Compound  Symmetry  System  Theory  Result
Sc2WRe5N12  Amm2  rich: N  r²SCAN  surface energy of the lowest termination of the easiest face at the N-rich limit 1.43 J/m²; work function of the lowest termination of the easiest face at the N-rich limit 2.41 eV
Nb2WRe5N12  Amm2  rich: N  r²SCAN  surface energy of the lowest termination of the easiest face at the N-rich limit 0.73 J/m²; work function of the lowest termination of the easiest face at the N-rich limit 7.44 eV
PdAuRe2N4  Pmm2  -  r²SCAN  surface energy of the lowest termination of the easiest face at the N-rich limit 1.46 J/m²; work function of the lowest termination of the easiest face at the N-rich limit 7.44 eV
CuVMo2N4  P-6m2  rich: N  r²SCAN  surface energy of the lowest termination of the easiest face at the N-rich limit 2.25 J/m²
Re2RuN  P-6m2  rich: N  r²SCAN  surface energy of the lowest termination of the easiest face at the N-rich limit 1.08 J/m²; work function of the lowest termination of the easiest face at the N-rich limit 6.90 eV
InHf3N2  P6_3/mmc  -  r²SCAN  surface energy of the lowest termination of the easiest face at the N-rich limit 1.51 J/m²; work function of the lowest termination of the easiest face at the N-rich limit 4.23 eV
Al3TiMo6N12  P312  rich: N  r²SCAN  surface energy of the lowest termination of the easiest face at the N-rich limit 1.77 J/m²; work function of the lowest termination of the easiest face at the N-rich limit 2.92 eV
Ta2W9N18  P-62m  rich: N  r²SCAN  surface energy of the lowest termination of the easiest face at the N-rich limit 1.89 J/m²; work function of the lowest termination of the easiest face at the N-rich limit 4.68 eV
WRe2N3  P4/mmm  rich: N  r²SCAN  surface energy of the lowest termination of the easiest face at the N-rich limit 1.33 J/m²; work function of the lowest termination of the easiest face at the N-rich limit 4.57 eV
Ta3W12MoN24  P6_3/mcm  -  r²SCAN  surface energy of the lowest termination of the easiest face at the N-rich limit 1.79 J/m²; work function of the lowest termination of the easiest face at the N-rich limit 7.65 eV